First-principles data

According to r2SCAN0, GeSi5 (space group C2/m) (ε_[010] = -1.5%, uniaxial) has a computed band gap of 1.53 eV.

At the DFT-PBEsol level, InGa2P3 (space group P3m1) (+1.5% biaxial strain parallel to (0001)) (remark: without LO-TO splitting) shows a top optical phonon of 363 cm-1.

At the DFT-PBE level, W2MoSi6 (space group C2/m) (remark: doubtful) shows a density of states within about 0.2 eV of the Fermi level of 0.089 states/eV per atom.

At the DFT-PBE level, GdYO2 (space group R3m) (+2% biaxial strain in the (0001) plane) shows a volume of 19.5 Å³/atom.